InGa$_2$As$_3$(11$\bar{2}$0) surface (space group P3m1, trigonal) (4.2 Å slab) was studied in PBE, where its nearest-neighbor distance averaged over all atoms equals 2.477 Å, its film thickness t from the outermost nuclear positions equals 2.866 Å and its shortest interatomic contact equals 2.440 Å.
The (110) surface of C (space group Fd-3m) (3.8 Å film, hydrogen-capped) was studied in PBEsol, where its E$_{vac}$ − E$_{CBM}$ equals 1.1 eV.